According to HSE06-D3(BJ)//r2SCAN+rVV10, the reaction Al(CH3)2* + H* → AlCH3* + CH4(g) (elimination from an adsorbed fragment; the group's CH3 leaves with the other site's H) at two bonded surface atoms (Al-H and N-Al(CH3)2) on otherwise clean AlN(10-10) surface (calculated in a cell of 1.23 square nanometers) (remark: not checked against measurements; a higher saddle may lie on the way; the forward barrier counts from a state in which a bond has already changed; the saddle covers only a later part of the step; the surface rearranged as it relaxed) has an activation energy measured from the first image of the path of 2.21 eV.
According to HSE06-D3(BJ)//r2SCAN+rVV10, the reaction O-H* + O-BH2* → (O)2BH* + H2 (later ligand exchange; following O-H* + BH3 → O-BH2* + H2; the grafted B is bonded to one O and one OH of the surface) on amorphous SiO2 with 4.1 OH per nm² (1.45 nm² cell) (remark: r2SCAN+rVV10 missed its lab check on barriers; one patch of a glass that a learned potential made) has an activation energy of 1.05 eV and a transition-state energy relative to the adsorbed products of 1.97 eV.
At the r2SCAN+rVV10 level, the reaction Ta-N-H* + Ti(NMe2)4 → Ta-N-Ti(NMe2)3* + HNMe2 (next cycle's ligand exchange; following N-H* + TaCl5 → N-TaCl4* + HCl and then N-TaCl4* + NH3 → N-TaCl3(NH2)* + HCl and then N-TaCl3(NH2)* + NH3 → N-TaCl2(NH2)2* + HCl and then N-TaCl2(NH2)2* + NH3 → N-TaCl(NH2)3* + HCl and then N-TaCl(NH2)3* + NH3 → N-Ta(NH2)4* + HCl; the grafted Ta is bonded to one NH of the surface) on β-Si3N4(0001) with 6.0 NH2 and 6.0 NH per nm² (1.50 nm² cell) (remark: this method missed its lab check on barriers; a lower path may exist; other bonds change too) shows an activation energy measured from the first image of the path of 0.64 eV, an ETS relative to the separated reactants of -0.60 eV, a transition-state energy relative to the adsorbed products of 0.53 eV and an overall barrier for reaction and desorption, taken as the largest uphill energy difference from any earlier to any later state of 0.86 eV.
According to r2SCAN+rVV10, the etch step (*Ge)2Ge(OH)2 + H2O(g) + H2O(g) → (*Ge)Ge(OH)3 + *GeH + H2O(g) (H2O breaking the Ge-Ge back bond, with a second H2O as the proton's relay; once the site has reacted with 1 H2O) on Ge(111), with one H on each top Ge atom (1.25 nm² cell) (remark: this method missed its lab check on barriers) has an activation energy from the adsorbed state of 1.84 eV, a barrier height relative to the separated reactants of 0.82 eV and a transition-state energy relative to the adsorbed products of 1.01 eV.
At the HSE06-D3(BJ)//r2SCAN+rVV10 level, the ligand transfer F* + CCl4 → Cl* + CFCl3, which hands Cl to a top In atom (originally bonded to 6 F) on InF3 surface with (01-12) orientation (simulation cell with a 1.17 nm² cross-section parallel to the surface) (remark: r2SCAN+rVV10 missed its lab check on barriers; the saddle may be that of another motion) shows an activation energy from the adsorbed state of 1.22 eV, a TS energy relative to separated reactants of 0.82 eV and an ETS − E_products(ads) of 1.37 eV.
According to rev-vdW-DF2 on r2SCAN+rVV10 geometries, the reaction Si-Si + CH3OH → Si-OCH3 + H-Si of one molecule with one Si-Si bond in amorphous SiC:H dielectric whose H atomic fraction is 42% (represented by Si40C44H60) (bond with min. ETS among those tested) (remark: barely checked against measurements; the glass is a bond-switching model; probably about 0.2 eV too low, to judge by coupled cluster on molecules) has a reaction barrier measured from the molecule's most stable state beside the bond of 1.63 eV.
According to RPBE//r2SCAN+rVV10, the etch step *GeCl2 + HCl(g) → *GeCl2-Cl + H (on 1 O) (HCl splitting its H-Cl bond; once the site has reacted with 2 HCl) on bare rutile GeO2(110) (1.07 nm² cell) (remark: not checked against measurements; sensitive to the slab's thickness) has an activation energy from the adsorbed state of 0.99 eV, a barrier height relative to the separated reactants of 1.04 eV and an overall reaction barrier, taken as the greatest climb from any state to one after it of 1.04 eV.
At the rev-vdW-DF2//r2SCAN+rVV10 level, the reaction OH* + tBuOH → OtBu* + H2O (surface group's replacement) on hydroxylated monoclinic HfO2 (-111) with terminal and bridging OH densities of 2.3 and 2.3 nm⁻² respectively (calculated in a cell of 1.31 square nanometers) (remark: not checked against measurements; a lower path may exist; the barrier may be largely the molecule's release from another site) shows an activation energy from the adsorbed state of 0.41 eV, an ETS relative to the separated reactants of -0.87 eV, a transition-state energy relative to the adsorbed products of 0.01 eV and an overall barrier for reaction and desorption, taken as the largest uphill energy difference from any earlier to any later state of 1.22 eV.
At the RPBE//r2SCAN+rVV10 level, the reaction O-H* + Si(NCO)4 → O-Si(NCO)3* + HNCO (first ligand exchange) on hydroxylated α-Al2O3(0001), with 15.3 bridging OH per nm² (calculated in a cell of 1.37 square nanometers) (remark: r2SCAN+rVV10 missed its lab check on barriers) shows a forward barrier, largest rise from a minimum to a saddle point of 0.97 eV, an ETS relative to the separated reactants of 1.30 eV, a reverse energy barrier, maximum climb from a local minimum to a saddle point of 0.88 eV and an overall barrier for reaction and desorption, taken as the largest uphill energy difference from any earlier to any later state of 1.30 eV.
At the r2SCAN+rVV10 level, the reaction NH3(g) → NH2* + H* (dissociative adsorption; NH2 goes to the In atom and H to the P atom) at the two atoms of one dimer (bare In and bare P) on adsorbate-free InP(001)-2×4 with mixed dimers (calculated in a cell of 2.77 square nanometers) (remark: this method missed its lab check on barriers) shows an activation energy from the adsorbed state of 1.40 eV, an ETS relative to the separated reactants of 0.53 eV and an activation energy of the backward reaction of 0.64 eV.
According to rev-vdW-DF2//r2SCAN+rVV10, the etch step (*Si)Si(OH)3 + H2O2(g) → *Si(OH) + Si(OH)4(g) (H2O2 breaking the last Si-Si back bond; once the site has reacted with 2 H2O) on H-covered Si(110) with one adatom bound to each topmost Si (computational cell spanning 1.25 nm² in the surface plane) (remark: r2SCAN+rVV10 missed its lab check on barriers; a lower path may exist) has an activation energy from the adsorbed state of 1.04 eV and a barrier height relative to the separated reactants of 0.51 eV.
According to HSE06-D3(BJ)//r2SCAN+rVV10, the reaction Te (adatom) + Sb (top layer) → Te (top layer) + Sb (adatom) (an adatom's exchange into the top layer) on clean GaSb(110) (1.58 nm² cell) (remark: not checked against measurements) has an activation barrier of 0.67 eV and a barrier for the reverse reaction of 0.94 eV.
At the r2SCAN+rVV10 level, the etch step *TiF2 + HF(g) → *TiF2-F + H (on 1 F) (HF splitting its H-F bond; once the site has reacted with 2 HF) on clean anatase TiO2 (001) slab (simulation cell with a 1.28 nm² cross-section parallel to the surface) (remark: not checked against measurements; a barrierless path may exist; a higher saddle may lie on the way; a lower path may exist; the saddle may be that of another motion; the surface is metastable, as it has a lower form) shows an activation energy from the adsorbed state of 1.40 eV and a TS energy relative to separated reactants of 0.56 eV.
According to RPBE//r2SCAN+rVV10, the reaction H(g) + NH2* → NH* + H2(g) (abstraction by a radical) at a surface C atom on diamond(001)-2×1 with the rest of the surface covered by H (H bonded to a neighbouring C, A = 1.01 nm² per cell) (remark: r2SCAN+rVV10 missed its lab check on barriers) has an activation energy from the adsorbed state of 0.10 eV, a transition state energy with respect to the isolated reactants of 0.17 eV, a barrier for the back reaction of the adsorbed products of 0.62 eV and an energetic span of the reaction path, desorption included (largest rise from any state to a later one) of 0.17 eV.
According to PBE0-D3(BJ) on r2SCAN+rVV10 geometries, the reaction Zr-O + NH3 → Zr-NH2 + H-O of one molecule with one Zr-O bond in amorphous phase of Zr2Al2O7 (bond with min. ETS among those tested) (remark: barely checked against measurements; a learned potential made the glass; probably about 0.2 eV too low, to judge by coupled cluster on molecules; the search is unsure in glasses with a metal; the attacked bond doesn't fully break) has a reaction barrier measured from the molecule's most stable state beside the bond of 1.24 eV.
According to r2SCAN+rVV10, the reaction F* + H* → HF(g) (recombinative desorption) at facing atoms of two dimer rows (Si-F and Ge-H) on (2×1)-reconstructed Si(001) slab with the remaining surface sites capped by H atoms (calculated in a cell of 2.36 square nanometers) (remark: this method missed its lab check on barriers; a state with two lone dangling bonds may have a lower, spin-polarized form) has an activation energy of 2.97 eV, a transition-state energy relative to the adsorbed products of 0.06 eV and an overall barrier for reaction and desorption, taken as the largest uphill energy difference from any earlier to any later state of 3.07 eV.